First-principles data

| compound | symmetry | system | functional | surface energy σ [J m⁻²] |
|---|---|---|---|---|
| BaCo2Ga5 | Immm | (010) surface, 6.9 Å film | DFT-PBEsol | 1.18 |